Br$_{4}$Cl$_{2}$In$_{2}$U in C2/m, No. 12 was studied in r2SCAN+U, where its effective hole mass 3° away from the [10$\bar{1}$] direction equals 3.0 m_e, its effective mass of holes at 28° to the ab-plane normal equals 5.2 m_e and its m*$_{h}$,b equals 6.5 m_e.

C$_{21}$H$_{44}$LiN$_{3}$Si$_{2}$ in P1, No. 1 was studied in r2SCAN+rVV10, where its effective hole mass 14° away from the [111] direction equals 27 m_e.

C$_{8}$H$_{9}$N$_{5}$O$_{2}$S in P$\bar{1}$, No. 2 was studied in r2SCAN+rVV10, where its effective hole mass 14° away from the [110] direction equals 2.2 m_e, its effective hole mass 11° away from the [01$\bar{1}$] direction equals 13 m_e and its effective hole mass 13° away from the [1$\bar{1}$$\bar{1}$] direction equals 33 m_e.

C$_{12}$H$_{12}$N$_{4}$O$_{2}$S in P$\bar{1}$, No. 2 was studied in r2SCAN+rVV10, where its effective mass of holes at 14° to the a-axis equals 3.4 m_e and its effective hole mass 4° away from the [101] direction equals 7.3 m_e.

Within r2SCAN+rVV10, AlBaGaS$_{4}$ in P4/nbm, No. 125 is found to have a valence-band hole effective mass within the ab plane of 1.1 m_e and a hole effective mass along the c axis of 1.4 m_e.

Within r2SCAN+rVV10, La$_{2}$Se$_{4}$Sr in Pnma, No. 62 is found to have a m*$_{h}$,a of 0.62 m_e, a m*$_{h}$,b of 1.8 m_e and a hole effective mass along the c axis of 2.0 m_e.

O$_{15}$Pb$_{5}$Ti$_{2}$Zr$_{3}$ in R3m, No. 160 was studied in r2SCAN meta-GGA, where its valence-band hole effective mass within the ab plane equals 0.76 m_e and its hole effective mass along the c axis equals 1.1 m_e.

C$_{6}$H$_{14}$N$_{4}$O$_{6}$ in P2$_{1}$/c, No. 14 was studied in r2SCAN+rVV10, where its effective mass of holes at 4° to the a-axis equals 3.5 m_e, its m*$_{h}$,b equals 18 m_e and its effective mass of holes at 4° to the ab-plane normal equals 42 m_e.